Computed values

| formula | system | theory | remark | exit angle of the reflected H (from the normal) [degrees] | scattering angle of the reflected H (from its incident direction) [degrees] |
|---|---|---|---|---|---|
| reconstructed adsorbate-free β-Si3N4(0001) | one impact of a neutral 5 eV H atom, incident along the normal, on a line that passes 1.78 Å from N 0.8 Å below the top and 0.46 Å from Si 1.9 Å below the top, slab at 0 K | r2SCAN molecular dynamics | not checked against measurements; one trajectory, not a mean | 43 | 137 |